{"formula": "I-precovered (5.1 atoms/nm²), Si-terminated C54-TiSi₂(111) with adsorbed Si₂Cl₆", "case": "slab cell with a surface area of 1.36 nm²", "xc": "rev-vdW-DF2", "adsorbate net charge from Bader charge analysis [e]": -0.04, "work function change upon adsorption, ΔΦ [eV]": -0.07, "harmonic ν_max of the adsorbate [1/cm]": 593}
{"formula": "cubic ZnS (F-43m) with Br on 1.56% of the S sites (4.0×10²⁰ cm⁻³)", "case": "periodic array of neutral dopants, at the undoped r2SCAN lattice, no spin-orbit coupling", "xc": "r²SCAN", "remark": "not checked against measurements", "shift of the valence band maximum on doping, referenced to the host atomic cores [eV]": -0.020, "unfolded spectral weight of the valence band maximum [%]": 97, "bromine character of the valence band edge [%]": 0.3, "host-core-aligned shift of the conduction band minimum (CBM) with doping [eV]": -0.038, "CBM spectral weight [%]": 99, "Br character of the CBM [%]": 0.7}
{"formula": "shorted capacitor of polar (Pca21) Hf0.5Zr0.5O2 (001) on Ti-ended TiN(111) and under Ir(111)", "case": "8 cation planes thick, ordered alloy, rock-salt TiN and fcc Ir strained to fit the film, abrupt single-domain model, polarization counted from cubic fluorite, polarized toward the top interface", "xc": "PBEsol on r2SCAN+rVV10 geometries", "remark": "not checked against measurements; the top electrode is strained by up to 6.9%", "internal electric field along the film normal (positive along the polarization) [MV/cm]": 9.4}
{"formula": "isolated Pd adatom on clean, distorted cubic TaN(100)", "case": "not reacted with the substrate", "xc": "r2SCAN+rVV10", "remark": "this method missed its lab check; the slab's magnetism may be an artefact; a soft, vacancy-free slab, unlike the real crystal", "single-atom adsorption strength relative to the gas-phase atom (higher = more strongly bound) [eV]": 3.34}
{"formula": "ZnInGaO₄", "sg": "R3m, #160", "case": "Sb on the Zn site, modeled as ordered, q = +1 defects at 1E20/cm³, no phonon scattering by electrons or holes", "xc": "r2SCAN + T-matrix and Boltzmann transport", "remark": "this method missed its lab check on dopants that give free carriers; the defect's scattering is probably a little low; the real, disordered material conducts heat much less well", "c-axis lattice thermal conductivity κL at 300 K [W/m·K]": 8.32}
{"formula": "fourth transition state in the aqueous oxidation of the Zn-S bond of Zn(OH)(H2O)2-SH (a cluster model of ZnS) by Br2", "case": "3 further explicit waters, etchant at 1 mol/L, multistep oxidation; at this point: Zn-S breaks", "xc": "ωB97M-V/SMD//B3LYP-D4", "Zn(central)–S(leaving) Wiberg index": 0.06, "IAO atomic charge at the Zn centre [e]": 1.48, "charge of the departing S atom in the intrinsic atomic orbital basis [e]": -0.63}
{"formula": "gaseous ScCl2I", "case": "name: dichloroiodoscandium", "xc": "G0W0@ωB97X-D3(BJ)//ωB97X-D3(BJ)", "remark": "not checked against measurements", "binding energy of occupied level 1, counted from the highest, with levels of like energy grouped [eV]": 10.3, "binding energy of occupied level 2, counted from the highest, with levels of like energy grouped [eV]": 11.2, "binding energy of occupied level 3, counted from the highest, with levels of like energy grouped [eV]": 12.0, "binding energy of occupied level 4, counted from the highest, with levels of like energy grouped [eV]": 12.4, "binding energy of occupied level 5, counted from the highest, with levels of like energy grouped [eV]": 12.9, "binding energy of occupied level 6, counted from the highest, with levels of like energy grouped [eV]": 13.3}
{"formula": "amorphous phase of In-Ga-Zn-O with 1:3:2 cation stoichiometry", "case": "Ga atom (bonded to 4 O; 3.70 Å from the defect) at an O vacancy with one H 2.6 Å away (charge -1; as H on metal; the missing O was bonded to 1 Ga and 3 Zn; the metals nearest to the vacant site are Ga at 1.5 Å, Zn at 1.7 Å, Zn at 1.8 Å, Zn at 3.0 Å and Ga at 3.3 Å)", "xc": "LAK on r2SCAN geometries", "remark": "such values missed their lab check; a learned potential made the glass; metals trap two of the electrons, and in HSE06 such forms are almost never as stable as charge +1", "C_Q(⁷¹Ga) [MHz]": -17.9}
{"formula": "the reaction H2O* → OH* + H* on Mo(110) precovered with 2.3 (EtCp) per nm²", "case": "1.75 nm² cell", "xc": "optB88-vdW//rev-vdW-DF2", "remark": "the same calculation in rev-vdW-DF2 missed its lab check on clean surfaces' barriers; the clean surface's cell may differ in width", "ETS(covered) − ETS(clean), both relative to the gas phase [eV]": 0.22}
{"formula": "rutile (TiO₂)", "case": "Fe on the Ti site, charge -1, spin 5/2, about D2h symmetry, nucleus: Ti with 6 O at 1.90 to 2.05 Å, 3.51 Å from the atom with the most spin, mean of 4 alike", "xc": "HSE", "remark": "hardly checked against measurements for such a metal", "isotropic hyperfine parameter a for ⁴⁷Ti [MHz]": -0.40, "axial component of the ⁴⁷Ti hyperfine tensor, (A∥ − a_iso)/2 [MHz]": -0.14}
{"formula": "initially bare Ir(100), after adsorbing 10.2 S per nm²", "case": "1.18 nm² cell", "xc": "RPBE//r2SCAN+rVV10", "remark": "r2SCAN+rVV10 missed its lab check on level shifts", "Φ [eV]": 4.94, "modification-induced work function change, ΔΦ [eV]": -0.46}
{"formula": "HfS2 (P-3m1) with N on 2.08% of the S sites (6.2×10²⁰ cm⁻³)", "case": "bulk layered crystal, periodic array of neutral dopants, at the undoped r2SCAN+rVV10 lattice, no spin-orbit coupling", "xc": "TASK on r2SCAN+rVV10 geometries", "remark": "the same calculation in HSE06 missed its lab check", "plasma effective mass of holes (undoped host, rigid bands, same carrier density) [m0]": 0.910, "unscreened plasma energy of the undoped host in the rigid-band approximation at the same hole concentration [eV]": 0.970}
{"formula": "SiO₂ with an underlying Si₃N₄ layer", "case": "N atom (bonded to 2 Si at 1.67 to 1.73 Å and 1 Al at 1.85 Å; bonded to the added Al; 2.9 Å into the amorphous Si3N4 from the interface) at a Si dangling bond (backed by three N) with Al in place of the Si (charge -3; spin moment 1 μB; 2.1 Å into the amorphous Si3N4 from the interface) in a stack", "xc": "r2SCAN ΔSCF on HSE06 geometries", "remark": "atoms' shifts narrowly missed their lab check; one small model of the interface; the mean of any spin-split line", "ΔEB(N 1s) relative to the same atom in the defect-free system [eV]": -2.73}
{"formula": "α-cristobalite SiO₂(101), reconstructed and bearing NH₂, with 1.2 NH₂ nm⁻² replaced by F", "case": "1.63 nm² slab cell", "xc": "r2SCAN+rVV10", "remark": "the surface is metastable, as it has a lower form", "HOMO level of the slab's upper half relative to vacuum [eV]": -6.14, "CBM of the slab's upper half vs. vacuum [eV]": -0.80}
{"formula": "W", "sg": "Im-3m, #229", "case": "(433) surface, unreconstructed (211) vicinal", "xc": "GGA-PBEsol", "remark": "not checked against measurements", "vacuum work function [eV]": 4.19, "experiment": "work function 4.2 eV ((433) face)"}
{"formula": "Hf(C₂H₅O₂)(OH)₅²⁻ (aq)", "case": "octahedral, singlet, ligand bound by 1 alcohol O, protonated at alcohol O; ligand, in any protonation state: ethylene glycol", "xc": "B3LYP-D4/C-PCM with no outer waters", "highest vibrational wavenumber in the harmonic approximation [1/cm]": 3836}
{"formula": "clean surface of Al₂O₃ in the amorphous phase", "case": "C atom (bonded to H, N and C; one of 2 alike) of intact adsorbed pyridine, adsorption density 0.90 nm⁻²", "xc": "HSE06 ΔSCF on r2SCAN+rVV10 geometries", "remark": "not checked against measurements; one small patch, and a learned potential made the glass; a bond of the surface opens", "C 1s XPS binding-energy shift relative to C bonded to H, N and C in gaseous C5H5N [eV]": 1.44}
{"formula": "monoclinic HfO₂", "case": "pair made of Ti on the Hf site and F on the O site, charge 0, spin 1/2, on the O site with 3 Hf at a mean 2.08 Å, about C1 symmetry, nucleus: O with 1 Ti at 2.12 Å and 3 Hf at 2.12 to 2.22 Å, 2.12 Å from the atom with the most spin", "xc": "DD-PBE0 on HSE06 geometries", "¹⁷O A_iso [MHz]": 2.21, "uniaxial hyperfine constant b of the oxygen-17 nucleus (A∥ = a + 2b) [MHz]": -1.48, "electric quadrupole interaction constant eQV_zz/h of O-17 [MHz]": -1.02, "Voronoi atomic spin population ρ [electrons]": 0.010}
{"formula": "wurtzite AlN with Fe on 4.17% of the cation sites", "case": "stress-free, one quasi-random Al46Fe2N48 cell, lowest unconstrained path found for polarization reversal in 48 formula units", "xc": "r2SCAN+rVV10", "remark": "not checked against measurements", "transition-state energy for polarization switching, relative to the initial polar state [meV per formula unit]": 92.8}
{"formula": "amorphous In-Ga-Zn oxide (In:Ga:Zn = 3:2:1)", "case": "Ga atom (bonded to 5 O; 3.70 Å from the defect) at an O vacancy (charge 0; the missing O was bonded to 3 In and 1 Ga; nearest metals In at 1.9 Å, In at 2.1 Å, In at 2.4 Å, Ga at 2.4 Å and Ga at 3.7 Å)", "xc": "r²SCAN", "remark": "such values missed their lab check; a learned potential made the glass; it may ionize in a larger cell", "C_Q(⁷¹Ga) [MHz]": -22.6, "electric field gradient asymmetry parameter": 0.37}
{"formula": "amorphous oxide of Ga and Zn in the atomic ratio 1:1", "case": "O atom (bonded to 2 Ga and 1 Zn; 2.75 Å from the defect) at interstitial H (charge +1; as a hydroxyl; nearest metals Zn at 2.3 Å, Ga at 2.6 Å, Ga at 2.6 Å, Zn at 2.6 Å and Zn at 2.7 Å)", "xc": "LAK on r2SCAN geometries", "remark": "such values missed their lab check; a learned potential made the glass", "electric quadrupole coupling constant C_Q of the O-17 nucleus [MHz]": 3.53}
{"formula": "(0001) surface of β-Si₃N₄ with NH₂ and NH coverages of 6.0 and 6.0 nm⁻²", "case": "Si atom (in a molecule with no bond to the surface; bonded to 2 H and 2 N) of intact adsorbed SiH2(NHtBu)2, adsorption density 0.67 nm⁻²", "xc": "r2SCAN on r2SCAN+rVV10 geometries", "Si Bader charge (ground state) [e]": 2.88, "Bader charge of Si with the core hole (hole charge included) [e]": 2.46, "adsorbate's uptake of Bader electrons in response to core ionisation (overstates the charge transfer)": 0.08}
{"formula": "AlH2Cl adsorbed on Al-terminated Ni2Al3(10-11)", "xc": "optB88-vdW//rev-vdW-DF2", "remark": "the same calculation in rev-vdW-DF2 missed its lab check", "Ead (negative = bound) [eV]": -2.36, "formation energy E_f with respect to solid aluminum and gaseous HCl and H₂ [eV]": -2.75}
{"formula": "layered hexagonal (held flat) AlN with Be on 12.5% of the cation sites and Hf on 12.5% of the cation sites", "case": "stress-free, one quasi-random Al36Be6Hf6N48 cell", "xc": "GGA-PBEsol", "remark": "not checked against measurements", "ΔE vs. wurtzite (B4) [meV per formula unit]": 135.4}
{"formula": "InAs(110) clean surface", "case": "neutral O atom on As's site, in-plane supercell area 1.57 nm²", "xc": "r2SCAN+rVV10", "Bader charge of the O atom in the top atomic layer [e]": -1.26, "Bader partial charge on oxygen in the 2nd atomic layer [e]": -1.27, "Bader charge of the O atom in the third atomic layer [e]": -1.26, "net Bader charge of the oxygen atom in the fourth atomic layer [e]": -1.26, "Bader atomic charge of O in layer 6 [e]": -1.26}
{"formula": "amorphous oxide of In and Ga in the atomic ratio 2:1", "case": "O atom (bonded to 3 In and 1 Ga; 3.99 Å from the defect) at an O vacancy (charge 0; the missing O was bonded to 4 In; nearest metals In at 1.8 Å, In at 1.9 Å, In at 2.4 Å, In at 2.5 Å and Ga at 3.5 Å)", "xc": "r²SCAN", "remark": "such values missed their lab check; a learned potential made the glass", "electric quadrupole coupling constant C_Q of the O-17 nucleus [MHz]": -2.98, "electric field gradient asymmetry parameter": 0.32}
{"formula": "Co in place of Al at the RuAl(110) / 3C-SiC(111) (Si-terminated) coincidence interface", "case": "A = 1.64 nm² per solute, coincidence lattice of 13:20 surface meshes, azimuthal rotation 16.1°, SiC strained by 0.8% and -1.3%", "xc": "r²SCAN", "remark": "not checked against measurements; an idealized interface, with no sites tried inside the SiC; includes a transfer of charge that parted faces wouldn't have", "impurity segregation energy to the cleaved SiC face from substitutional solution in bulk RuAl (negative favours segregation) [eV]": 1.73}
{"formula": "gaseous Hf(NHtBu)(OMe)3", "case": "name: (tert-butylamido)trimethoxohafnium", "xc": "binary-encounter-Bethe (BEB) theory on Hartree-Fock orbitals with an ωB97M-V threshold", "remark": "not checked against measurements", "σ_max (total electron-impact ionization) [Å²]": 29.4, "electron impact energy at maximum σ_ion [eV]": 81}
{"formula": "wurtzite ZnO with Hf on 2.08% of the cation sites and compensating vacancies on 2.08% of the cation sites", "case": "stress-free, one quasi-random Zn46HfO48 cell, uniform polarization reversal through the layered hexagonal structure", "xc": "GGA-PBEsol", "remark": "not checked against measurements", "transition-state energy for polarization switching, relative to the initial polar state [meV per formula unit]": 90.0, "energy of the polarization-reversed state with respect to the starting state, for a fixed dopant arrangement [meV per formula unit]": 0.0, "spontaneous polarisation along c, taken as half the switched charge [μC/cm2]": 80.8}
{"formula": "CH₃C(C)CH on the (101) face of Al/Cu-terminated θ-CuAl₂", "xc": "r2SCAN+rVV10//rev-vdW-DF2", "remark": "the same calculation in rev-vdW-DF2 missed its lab check", "energy of formation from CH₄(g) and H₂(g) [eV]": 4.95}
{"formula": "clean Co(0001) surface", "case": "surface Co atom (bonded to 9 Co, and to Cl and Ti of the adsorbate; 0.1 Å above the adsorbate-free surface's top heavy atom; one of 2 alike) beside the adsorbed product of the step TiCl3* → TiCl2* + Cl* (earlier: TiCl4 dissociates at its bond to Cl), adsorption density 1.19 nm⁻²", "xc": "PBEsol ΔSCF on r2SCAN+rVV10 geometries", "remark": "its lab check passed, but had no case like this; its calibration, in a metal, may not carry over; the product may have lower forms; about the mean of a spin-split line", "Co 2p3/2 binding energy (referenced to the Fermi level, calibrated to one measured line) [eV]": 778.21}
{"formula": "Si on C's site near the interface of SiO2 on 4H-SiC(11-20)", "case": "2.0 Å into the 4H-SiC from interface 1, at a site bonded to 4 Si, Fermi level at the VBM of 4H-SiC, against Si and graphite", "xc": "r²SCAN", "remark": "one site in one model; includes a wider rearrangement of the stack; not checked against measurements", "defect formation energy in charge state +2 [eV]": 1.82, "defect formation energy in charge state +1 [eV]": 2.16, "defect formation energy in charge state 0 [eV]": 2.55, "defect formation energy in charge state -1 [eV]": 5.27, "defect formation energy in charge state -2 [eV]": 8.31}